Q: What does r2SCAN give for an O atom (bonded to 1 In and 2 Ga; 3.81 Å from the defect) at interstitial H (charge -1; as H on metal; nearest metals Ga at 1.5 Å, Ga at 2.2 Å, Ga at 2.6 Å, Ga at 3.2 Å and Ga at 3.3 Å) in amorphous In-Ga-O with In:Ga = 1:5 (remark: not checked against measurements; a learned potential made the glass; usually not the lowest form at this charge; without the cell's charged background, about 0.2 eV higher per unit of positive charge; with the core hole its sign may differ)?
A: The initial-state O 1s binding-energy shift (relative to its element's mean in the defect-free film) is 0.14 eV and the initial-state O 1s binding-energy shift (relative to the same atom without the defect) is 0.03 eV.

Q: What does r2SCAN give for an O atom (bonded to 2 Ga and 2 Zn; to 2 Ga and 1 Zn without the defect; 3.38 Å from the defect) at an O vacancy (charge +2; the missing O was bonded to 1 Ga and 2 Zn; nearest metals Zn at 1.9 Å, Ga at 2.4 Å, Zn at 2.4 Å, Ga at 2.7 Å and Zn at 2.8 Å) in amorphous Ga-Zn oxide (Ga:Zn = 1:1) (remark: not checked against measurements; a learned potential made the glass; without the cell's charged background, about 0.2 eV higher per unit of positive charge; with the core hole its sign may differ)?
A: The initial-state O 1s binding-energy shift (relative to its element's mean in the defect-free film) is 0.24 eV and the initial-state O 1s binding-energy shift (relative to the same atom without the defect) is 0.03 eV.